Simulation summary

Task: estimate the PBEsol, with HSE06's band energies result for CaTiF<sub>6</sub> in Fm-3m.
Answer: weighted hole mobility, the mobility times the density-of-states mass to the power 3/2 39 cm²/(V s) and hole mobility in the basal plane, where the crystal is tetragonal, trigonal or hexagonal 1 cm²/(V s)

Q: What does PBEsol, with HSE06's band energies give for ordered chalcopyrite ZnSnP<sub>2</sub>?
A: The weighted hole mobility, the mobility times the density-of-states mass to the power 3/2 is 220 cm²/(V s) and the hole mobility in the basal plane, where the crystal is tetragonal, trigonal or hexagonal is 260 cm²/(V s).

Q: What does PBEsol, with HSE06's band energies give for Ag<sub>2</sub>BeGeS<sub>4</sub> in I-4?
A: The weighted hole mobility, the mobility times the density-of-states mass to the power 3/2 is 49 cm²/(V s) and the hole mobility in the basal plane, where the crystal is tetragonal, trigonal or hexagonal is 15 cm²/(V s).

Q: What does PBEsol, with HSE06's band energies give for defect chalcopyrite ZnGa<sub>2</sub>Te<sub>4</sub>?
A: The weighted hole mobility, the mobility times the density-of-states mass to the power 3/2 is 57 cm²/(V s) and the hole mobility in the basal plane, where the crystal is tetragonal, trigonal or hexagonal is 150 cm²/(V s).